{"compound": "bare Ru(0001)", "system": "C atom (bonded to H and 2 C; one of 3 alike) of intact adsorbed benzene, coverage 0.99 per nm²", "method": "RPBE ΔSCF on r²SCAN+rVV10 geometries", "remark": "not checked against measurements", "core-level C 1s binding-energy shift (relative to C bonded to H and 2 C in gaseous C6H6, after adding the adsorbate-free surface's work function) [eV]": -0.86}
{"compound": "(101) face of alpha-cristobalite SiO₂ carrying 4.9 hydroxyls per square nanometre as single silanols", "system": "C atom (in C12H33N4Ti; bonded to 2 H, N and C; C-N 1.49 Å, C-C 1.52 Å) of reacted Ti(NEtMe)4 (turned into C12H33N4Ti (with H from the slab, on O)), 0.61 nm⁻² coverage", "method": "HSE06 ΔSCF on r²SCAN+rVV10 geometries", "remark": "not checked against measurements; other products may be lower", "core-level C 1s binding-energy shift (relative to C bonded to 2 H, N and C in gaseous Ti(NEtMe)4) [eV]": 0.59}
{"compound": "clean (110)-oriented RuAl surface", "system": "C atom (in CO; bonded to O, and to 2 Ru of the surface) of reacted tricarbonyl(2,3-dimethylbutadiene)ruthenium (split into C8H10O2Ru (on Al and Ru) and CO (on Ru)), 1.00 nm⁻² coverage", "method": "RPBE ΔSCF on r²SCAN+rVV10 geometries", "remark": "not checked against measurements; other products may be lower", "C 1s core-level shift (work function of the adsorbate-free surface added) with respect to C bound to O and Ru in gaseous Ru(dmbd)(CO)₃ [eV]": -2.75}
{"compound": "hydroxylated m-HfO₂(-111) with terminal and bridging OH coverages of 2.3 and 2.3 nm⁻²", "system": "C atom (in C6H18HfN3O3; bonded to 2 H, N and O) of the adsorbed product of the step O-Hf(NMe2)3* + O3 → O-Hf(NMe2)2(NMeCH2-OOOH)* (earlier: Hf(NMe2)4 binds at O-H and loses NMe2 as HNMe2), 0.76 nm⁻² coverage", "method": "HSE06 ΔSCF on r²SCAN+rVV10 geometries", "remark": "not checked against measurements; the product may have lower forms", "C 1s ΔBE (ref.: C bound to 3 H and 1 N in gaseous Hf[N(CH3)2]4) [eV]": 0.88}